Simulation summary

According to hybrid DFT (HSE06), tetragonal Cu4RbSe3 (#123) (crystal structure from r2SCAN) has a resistivity–mean free path product for transport along a, constant-λ approximation of 24.7 ×10⁻¹⁶ Ω m², a ρλ along the c axis at constant λ of 133 ×10⁻¹⁶ Ω m² and a ρ_0λ from the directionally averaged conductivity in the constant-mean-free-path approximation of 33.9 ×10⁻¹⁶ Ω m².
According to DFT (PBEsol), orthorhombic Ba3Li4Sb4 (#71) (r²SCAN geometry, a < b < c setting) (remark: without dispersion, so weakly bound layers or chains may lie too far apart; it has a gap, or nearly one, in some functional, so may be no metal) has a resistivity–mean free path product for transport along a, constant-λ approximation of 129 ×10⁻¹⁶ Ω m², a b-axis ρ₀λ figure of merit in the constant-mean-free-path approximation of 73.6 ×10⁻¹⁶ Ω m², a ρλ along the c axis at constant λ of 967 ×10⁻¹⁶ Ω m² and a ρ_0λ from the directionally averaged conductivity in the constant-mean-free-path approximation of 134 ×10⁻¹⁶ Ω m².
According to DFT (PBEsol), YRh5 (P6/mmm) (remark: not checked against measurements; the phonons aren't converged; the lattice has imaginary phonons at 295 K in one or more functionals) has a resistivity–mean free path product for transport along a, constant-λ approximation of 8.33 ×10⁻¹⁶ Ω m², a ρλ along the c axis at constant λ of 5.51 ×10⁻¹⁶ Ω m² and a ρλ averaged over directions at constant λ of 7.12 ×10⁻¹⁶ Ω m².
According to r2SCAN + spin-orbit coupling, L10 TiGa (P4/mmm) (remark: not checked against measurements) has a resistivity–mean free path product for transport along a, constant-λ approximation of 8.88 ×10⁻¹⁶ Ω m², a ρλ along the c axis at constant λ of 12.6 ×10⁻¹⁶ Ω m² and a ρλ averaged over directions at constant λ of 9.85 ×10⁻¹⁶ Ω m².
According to DFT (r2SCAN), MoCo2B4 (Immm) (r2SCAN structure, axes a < b < c) has a resistivity–mean free path product for transport along a, constant-λ approximation of 13.9 ×10⁻¹⁶ Ω m², a b-axis ρ₀λ figure of merit in the constant-mean-free-path approximation of 11.3 ×10⁻¹⁶ Ω m², a ρλ along the c axis at constant λ of 22.1 ×10⁻¹⁶ Ω m² and a ρ_0λ from the directionally averaged conductivity in the constant-mean-free-path approximation of 14.6 ×10⁻¹⁶ Ω m².
According to hybrid DFT (HSE06), cubic lutetium dodecaboride (#225) (crystal structure from r2SCAN) has a ρλ at constant λ of 18.4 ×10⁻¹⁶ Ω m².
According to DFT (r2SCAN), body-centered cubic lithium (remark: not checked against measurements) has a ρλ at constant λ of 9.66 ×10⁻¹⁶ Ω m².
According to LAK, La3TlC (Pm-3m) (r2SCAN structure) has a ρλ at constant λ of 41.8 ×10⁻¹⁶ Ω m².
According to hybrid DFT (HSE06), LaNi2Sn2 (P4/nmm) (r2SCAN structure) has a resistivity–mean free path product for transport along a, constant-λ approximation of 12.1 ×10⁻¹⁶ Ω m², a ρλ along the c axis at constant λ of 16.7 ×10⁻¹⁶ Ω m² and a ρ_0λ from the directionally averaged conductivity in the constant-mean-free-path approximation of 13.3 ×10⁻¹⁶ Ω m².
According to r2SCAN + spin-orbit coupling, CsCl-type PdSc (crystal structure from r2SCAN) has a ρλ at constant λ of 7.93 ×10⁻¹⁶ Ω m².
According to r2SCAN + spin-orbit coupling, tetragonal Sn2GaNb5 (#140) (crystal structure from r2SCAN) has a resistivity–mean free path product for transport along a, constant-λ approximation of 30.0 ×10⁻¹⁶ Ω m², a ρλ along the c axis at constant λ of 16.4 ×10⁻¹⁶ Ω m² and a ρ_0λ from the directionally averaged conductivity in the constant-mean-free-path approximation of 23.5 ×10⁻¹⁶ Ω m².
At the DFT (PBEsol) level, monoclinic InPt (#12) (r2SCAN-optimized geometry with lattice parameters b < c < a) shows a ρ_0λ from the directionally averaged conductivity in the constant-mean-free-path approximation of 15.6 ×10⁻¹⁶ Ω m².
According to hybrid DFT (HSE06), CrB-type strontium monogermanide (#63) (r2SCAN-relaxed structure, c < a < b) has a resistivity–mean free path product for transport along a, constant-λ approximation of 44.3 ×10⁻¹⁶ Ω m², a b-axis ρ₀λ figure of merit in the constant-mean-free-path approximation of 98.3 ×10⁻¹⁶ Ω m², a ρλ along the c axis at constant λ of 27.7 ×10⁻¹⁶ Ω m² and a ρ_0λ from the directionally averaged conductivity in the constant-mean-free-path approximation of 43.6 ×10⁻¹⁶ Ω m².
At the DFT (PBEsol) level, tetragonal Sn6Ru4Y (#121) (crystal structure from r2SCAN) shows a resistivity–mean free path product for transport along a, constant-λ approximation of 41.9 ×10⁻¹⁶ Ω m², a ρλ along the c axis at constant λ of 34.3 ×10⁻¹⁶ Ω m² and a ρ_0λ from the directionally averaged conductivity in the constant-mean-free-path approximation of 39.0 ×10⁻¹⁶ Ω m².
According to r2SCAN + spin-orbit coupling, MoNi4 (I4/m) (r2SCAN structure) has a resistivity–mean free path product for transport along a, constant-λ approximation of 12.3 ×10⁻¹⁶ Ω m², a ρλ along the c axis at constant λ of 8.93 ×10⁻¹⁶ Ω m² and a ρ_0λ from the directionally averaged conductivity in the constant-mean-free-path approximation of 10.9 ×10⁻¹⁶ Ω m².
According to DFT (PBEsol), hexagonal Bi3CuZr5 (#193) (crystal structure from r2SCAN) has a resistivity–mean free path product for transport along a, constant-λ approximation of 46.0 ×10⁻¹⁶ Ω m², a ρλ along the c axis at constant λ of 12.4 ×10⁻¹⁶ Ω m² and a ρ_0λ from the directionally averaged conductivity in the constant-mean-free-path approximation of 24.2 ×10⁻¹⁶ Ω m².